Calculated properties

- tetragonal VCr$_{4}$Al (space group #123): r²SCAN G 95.0 GPa, elastic modulus 224 GPa, Poisson's ratio σ 0.18, ρ$_{calc}$ 5.95 g/cm^3, K 115 GPa, universal anisotropy 0.01
- rhombohedral LaCu$_{9}$Ag$_{2}$ (space group #166): r²SCAN G 43.9 GPa, elastic modulus 117 GPa, Poisson's ratio σ 0.34, ρ$_{calc}$ 8.90 g/cm^3, K 119 GPa, universal anisotropy 0.08
- HfVFe (space group Imma): r²SCAN G 77.4 GPa, elastic modulus 195 GPa, Poisson's ratio σ 0.26, ρ$_{calc}$ 10.3 g/cm^3, K 133 GPa, universal anisotropy 0.24
- orthorhombic Ba$_{2}$YAlS$_{5}$ (space group #36): r2SCAN+rVV10 G 25.0 GPa, elastic modulus 63.8 GPa, Poisson's ratio σ 0.27, ρ$_{calc}$ 3.91 g/cm^3, K 46.3 GPa, universal anisotropy 0.89
- orthorhombic V$_{6}$Mo$_{5}$Ir (space group #71): r²SCAN G 105 GPa, elastic modulus 275 GPa, Poisson's ratio σ 0.32, ρ$_{calc}$ 9.56 g/cm^3, K 250 GPa, universal anisotropy 0.44
- orthorhombic ZrAuInGa (space group #47): r²SCAN G 50.7 GPa, elastic modulus 133 GPa, Poisson's ratio σ 0.31, ρ$_{calc}$ 10.3 g/cm^3, K 116 GPa, universal anisotropy 0.22
- rhombohedral NbW$_{2}$Se$_{2}$S$_{4}$ (space group #160): r2SCAN+rVV10 G 35.2 GPa, elastic modulus 87.3 GPa, Poisson's ratio σ 0.24, ρ$_{calc}$ 7.11 g/cm^3, K 40.3 GPa, universal anisotropy 5.5
- Y6ZnTe3S2 (space group C2/m): r2SCAN+rVV10 G 42.9 GPa, elastic modulus 107 GPa, Poisson's ratio σ 0.25, ρ$_{calc}$ 5.65 g/cm^3, K 71.2 GPa, universal anisotropy 1.1
- hexagonal Y$_{4}$C$_{2}$SeS (space group #187): r²SCAN G 75.0 GPa, elastic modulus 182 GPa, Poisson's ratio σ 0.22, ρ$_{calc}$ 5.15 g/cm^3, K 107 GPa, universal anisotropy 0.03
- monoclinic CsI$_{4}$ (space group #14): r2SCAN+rVV10 G 5.4 GPa, elastic modulus 14.0 GPa, Poisson's ratio σ 0.30, ρ$_{calc}$ 4.66 g/cm^3, K 11.3 GPa, universal anisotropy 2.8
- Mg3PdCu (space group Cmcm): r²SCAN G 34.1 GPa, elastic modulus 87.7 GPa, Poisson's ratio σ 0.29, ρ$_{calc}$ 4.79 g/cm^3, K 67.1 GPa, universal anisotropy 2.8
- Sc3Fe2Si4 (space group C2/m): r²SCAN G 77.8 GPa, elastic modulus 189 GPa, Poisson's ratio σ 0.22, ρ$_{calc}$ 4.21 g/cm^3, K 110 GPa, universal anisotropy 0.25
- hexagonal Zr$_{4}$SnC$_{2}$As (space group #187): r²SCAN G 96.3 GPa, elastic modulus 238 GPa, Poisson's ratio σ 0.24, ρ$_{calc}$ 6.99 g/cm^3, K 149 GPa, universal anisotropy 0.06
- Ag2AlS3 (space group Imm2): r²SCAN G 15.2 GPa, elastic modulus 42.3 GPa, Poisson's ratio σ 0.39, ρ$_{calc}$ 4.32 g/cm^3, K 62.7 GPa, universal anisotropy 1.3
- rhombohedral KTiS$_{2}$ (space group #166): r²SCAN G 38.6 GPa, elastic modulus 95.0 GPa, Poisson's ratio σ 0.23, ρ$_{calc}$ 2.99 g/cm^3, K 58.9 GPa, universal anisotropy 0.62
- monoclinic MnTa$_{2}$Te$_{4}$ (space group #12): r²SCAN G 30.4 GPa, elastic modulus 78.7 GPa, Poisson's ratio σ 0.29, ρ$_{calc}$ 8.85 g/cm^3, K 62.5 GPa, universal anisotropy 1.2